## orthorhombic palladium monosilicide, dilute-limit Mn incorporation
r²SCAN results
heat of solution of manganese on the palladium sublattice: -0.45 eV
ΔH_sol(Mn on Pd site) at saturation: 0.26 eV
volume change per Mn atom substituting for Pd: -4.1 Å^3
solute–vacancy binding energy of Mn substituting for Pd: -0.22 eV